{"compound": "initially clean rutile GeO2(110) with 0.9 adsorbed HF molecules per nm²", "system": "1.07 nm² cell", "method": "rev-vdW-DF2//r²SCAN+rVV10", "remark": "sensitive to the slab's thickness", "vacuum level offset between the modified and unmodified surfaces (modified minus unmodified), referenced to the bulk-like region of the slab [eV]": -0.09}
{"compound": "gas-phase formation of TaBrCl4 and HBr from TaBr2Cl3 and HCl by protonolysis", "method": "PW6B95-D3(BJ)//ωB97X-D3(BJ)", "remark": "the same calculation in ωB97M-V missed its lab check on transition metals' reaction enthalpies", "enthalpy change of the reaction at 298 K [kJ mol⁻¹]": -0.6}
{"compound": "a-In–Ga–Zn–O with cation ratio In:Ga:Zn = 2:3:1", "system": "O atom (bonded to 2 In and 2 Ga; 3.51 Å from the defect) at interstitial H (charge +1; as a hydroxyl; nearest metals Ga at 2.4 Å, Ga at 2.5 Å, Ga at 2.6 Å, In at 2.8 Å and Zn at 2.8 Å)", "method": "r2SCAN", "remark": "not checked against measurements; a learned potential made the glass; without the cell's charged background, about 0.2 eV higher per unit of positive charge; with the core hole its sign may differ", "initial-state O 1s binding energy relative to the average for oxygen in the defect-free film [eV]": 0.22, "initial-state O 1s core-level shift (CLS) from the same atom's binding energy in the pristine structure [eV]": 0.01}
{"compound": "the product complex of the gas-phase ligand exchange TiHBr3 + AlH3 → TiH2Br2 + AlH2Br", "system": "singlet", "method": "PBE0-D3(BJ)//ωB97X-D3(BJ)", "remark": "not checked against measurements", "enthalpy change from the free reactants at 298 K [kJ mol⁻¹]": -123.8}
{"compound": "hafnium zirconate", "space_group": "#7", "system": "complex formed by O-site F and a H interstitial defect, on the O site with 1 Hf + 2 Zr neighbours at a mean 2.11 Å, net spin 1 μB at charge +1 and 0 μB at charge 0, in a metastable form at charge 0", "method": "HSE06", "remark": "one charge is never the lowest (negative U); from an extrapolated curve; such barriers missed their lab check, and real ones can be far lower", "classical electron capture barrier at charge +1 from the configuration coordinate diagram [eV]": 0.13, "Eb (Marcus), electron capture, q = +1 [eV]": 0.12}
{"compound": "thermal atomic layer deposition of Mo on Mo(110) using Mo(C6H6)2 and 1,3-cyclohexadiene", "system": "doses: 10 Pa for 2 s then 100 Pa for 10 s, with 5 s purges, chd: 1,3-cyclohexadiene", "method": "a mean-field microkinetic model on r²SCAN+rVV10//rev-vdW-DF2 (worse than guessing on published processes)", "remark": "this model missed its lab check; the model has no sink for the precursor's carbon, so any that stays limits growth; no growth of Mo, with solid MoC favoured; that may be false, as this functional puts deposition too far uphill; not yet steady", "net Mo loading per cycle at T = 200 °C [atoms/nm²]": 0.00}
{"compound": "CoCl adsorbed on Al/Co-terminated CoAl(110) precovered with 6.6 CH3 per nm²", "system": "0.91 nm² cell", "method": "rev-vdW-DF2", "remark": "this method missed its lab check on clean surfaces", "formation energy referenced to solid Co and gas-phase HCl and H2 [eV]": 0.03}
{"compound": "bare (111) face of Cu2O", "system": "surface O atom (bonded to 2 Cu, and to Si of the adsorbate; 0.3 Å above the adsorbate-free surface's top heavy atom) beside reacted SiH3(NiPr2) (split into C6H16NSi (on Cu and O) and H (on Cu)), coverage 0.81 per nm²", "method": "PBEsol ΔSCF on r²SCAN+rVV10 geometries", "remark": "its lab check passed, but had no case like this; another termination may be more stable; the surface is metastable, as it has a lower form; includes a rearrangement of the slab; other products may be lower", "O 1s binding energy (referenced to the vacuum level of the adsorbate-free surface, calibrated to one measured line) [eV]": 536.39, "O 1s binding energy shift relative to the substrate peak [eV]": 0.38}
{"compound": "H2 adsorbed on the MeCp-precovered Ir(211) surface (2.2 MeCp/nm²)", "system": "1.82 nm² cell", "method": "rev-vdW-DF2", "remark": "it may split as it lands", "net charge of the adsorbed species by Bader analysis [e]": -0.02, "change in surface work function after adsorption [eV]": 0.00, "ω_max of the adsorbate (harmonic) [cm⁻¹]": 4198}
{"compound": "a regular Si-O bond near the interface of SiO2 on 4H-SiC(11-20)", "system": "0.2 Å into the 4H-SiC from interface 1, total charge 0, reaction: Si-O + H2 → Si-H + H-O", "method": "RPBE", "remark": "one path at one site in one model; not checked against measurements", "ΔEIS vs. neutral site + H2(g) [eV]": 0.32, "transition-state energy relative to the isolated neutral site and gas-phase H2 [eV]": 3.42, "energy of the final state with respect to the neutral site plus free H2 [eV]": 2.11}
{"compound": "the reaction SiH3I* → SiH3* + I* on Si-terminated Mo5Si3(110)", "method": "rev-vdW-DF2", "remark": "this method missed its lab check; it probably has a faster way to split; only an estimate, as no saddle converged", "ETS − EIS, with the adsorbed reactant as initial state [eV]": 0.33, "apparent activation energy relative to the gas-phase reactant [eV]": -1.09}
{"compound": "bilayer of GaSe-type GaInSe2 (Se-Ga-In-Se from the bottom) on GaSe-type GaInSe2 (Se-In-Ga-Se from the bottom) in AbbA CbbC stacking", "system": "sites lettered from the bottom, anions in capitals", "method": "r²SCAN+rVV10", "remark": "not checked against measurements; rough, as the fitted sliding curve is poor", "wavenumber of the rigid-layer shear mode [cm⁻¹]": 13.8}
{"compound": "zinc(II) oxide", "system": "complex formed by O-site N and a H interstitial defect, net spin 1 μB at charge +1 and 0 μB at charge 0, in a metastable form at charge +1", "method": "HISS", "remark": "the carrier changes its orbital on the way; one vibration describes it poorly; from an extrapolated curve; such barriers missed their lab check, and real ones can be far lower", "ΔEb for hole capture, q = 0 (classical, from potential energy curves along the configuration coordinate) [eV]": 0.04}
{"compound": "reaction Co(tmeda)(C2H4)Cl* → Co(tmeda)Cl* + C2H4* on Co(0001)", "system": "tmeda: tetramethylethylenediamine", "method": "harmonic transition-state theory on optB88-vdW//rev-vdW-DF2", "remark": "the same calculation in rev-vdW-DF2 missed its lab check on barriers; a pose with a barely broken bond is lower; only an estimate, as no saddle converged", "log10 of the reverse rate constant in s⁻¹ at 300 °C, per site at unit coverages": 6.2}
{"compound": "Al2O3/Ge(001) interface", "system": "Ge dangling bond (backed by three Ge) (charge +1; 0.3 Å into the Ge from the interface; nearest its centre are Ge at 0.0 Å, O at 1.8 Å and Ge at 2.5 Å) in a stack", "method": "PBEsol on HSE06 geometries", "remark": "atoms' shifts narrowly missed their lab check; one small model of the interface; includes a wider rearrangement of the stack", "initial-state ΔBE(O 1s) due to the defect (single atom, lower ΔBE of 2 site types 3.3 Å from defect center) [eV]": 0.23, "initial-state O 1s core-electron binding energy shift (ΔCEBE) induced by the defect on one atom lying 3.3 Å from its centre, the higher in value of 2 classes at that radius [eV]": 0.48, "initial-state Al 2p BE with the defect minus that without it, for one atom 3.4 Å from the defect center [eV]": 1.11, "initial-state ΔBE(Ge 2p) due to the defect (single atom, lower ΔBE of 2 site types 3.8 Å from defect center) [eV]": 0.25, "initial-state Ge 2p core-electron binding energy shift (ΔCEBE) induced by the defect on one atom lying 3.8 Å from its centre, the higher in value of 2 classes at that radius [eV]": 0.31, "initial-state O 1s BE with the defect minus that without it, for one atom 3.8 Å from the defect center [eV]": 0.44}
{"compound": "beta-Ga2O3 (010) (clean surface)", "system": "surface Ga atom (bonded to 4 O; 0.7 Å below the adsorbate-free surface's top heavy atom) beside reacted AsH3 (split into AsH2 (on Ga) and H (on O)), coverage 0.73 per nm²", "method": "r²SCAN ΔSCF on r²SCAN+rVV10 geometries", "remark": "its lab check passed, but had no case like this; the surface is metastable, as it has a lower form; its calibration, in a metal, may not carry over; other products may be lower", "Ga 2p3/2 binding energy (referenced to the vacuum level of the adsorbate-free surface, calibrated to one measured line) [eV]": 1124.05}